crystal & space group & method & remark & Cu$_8$GaGe$_2$–Cu$_8$GaSi$_2$ mixing energy (Immm endmembers as reference) [meV per atom] \\
\hline
orthorhombic Cu$_8$GaSiGe & #44 & OFR2 & doubtful: it includes the strain energy of another functional's geometry & -0.279 \\